Simulation summary

Calculations on Mg₂(difluoro-1,4-benzenedicarboxylate)(1,4-benzenedicarboxylate)(1,4-diazabicyclo[2.2.2]octane) with the DFT code (rVV10) yield a binding of NF3 of 25.0 kJ/mol, a density of 0.726 g/cm³, a largest sphere that fits of 9.20 Å and a largest sphere that passes of 7.4 Å.